Calculated properties

Q: What does r²SCAN+rVV10 give for La$_4$PSe$_3$ [#65]?
A: The G-modulus is 40.6 GPa, the Young's modulus is 103 GPa, the Poisson coefficient is 0.27, the calculated density is 6.10 g/cc, the modulus of hydrostatic compression is 75.2 GPa and the universal elastic anisotropy index is 1.9.

Q: What does r²SCAN+U give for CaMn$_2$O$_4$ [#88]?
A: The calculated energy band gap is 2.01 eV.

Task: estimate the r²SCAN result for MgP$_4$O$_{11}$ [#14].
Answer: K$_0$ 46 GPa

Q: What does r²SCAN give for Ta$_2$NbW$_5$ [#139]?
A: The electronic DOS at the Fermi energy is 0.41 per eV per atom.

Task: estimate the r²SCAN+rVV10 result for CaSnBi [#63].
Answer: real dielectric function ε$_1$(633 nm) -13 and imaginary part of the dielectric constant at a wavelength of 633 nm 20

Q: What does r²SCAN give for Sr$_5$AuZn$_2$ [#140]?
A: The worst-axis resistivity scaling figure of merit ρ$_0$ × λ is 42.6 ×10⁻¹⁶ Ω m².

Q: What does r²SCAN give for Pd$_5$Si [#12]?
A: The n(Pd 4d) per atom summed over filled states is 9.3, the palladium 4d band centre (filled states only, Fermi level at zero) is -2.82 eV, the n(Si 3p) per atom summed over filled states is 2.5 and the silicon 3p band centre (filled states only, Fermi level at zero) is -4.57 eV.

Q: What does r²SCAN give for Sc2InS [R-3m]?
A: The K$_0$ is 81 GPa.

Task: estimate the r²SCAN result for Y$_2$RuPd [#225].
Answer: average QTAIM charge of Y 1.58 e, average QTAIM charge of Ru -1.72 e and average QTAIM charge of Pd -1.43 e

Q: What does r²SCAN give for Pd$_3$Cu$_3$B [#227]?
A: The G-modulus is 58.0 GPa, the Young's modulus is 157 GPa, the Poisson coefficient is 0.36, the calculated density is 10 g/cc, the modulus of hydrostatic compression is 185 GPa and the universal elastic anisotropy index is 0.04.

Task: estimate the r²SCAN result for Sr$_2$CaPd$_2$ [#71].
Answer: absorptive part of the interband relative permittivity at 3 eV 6.5 and absorptive part of the interband relative permittivity at 5 eV 2.9

Q: What does r²SCAN give for TaPd$_5$Al [#123]?
A: The electronic DOS at the Fermi energy is 0.32 per eV per atom.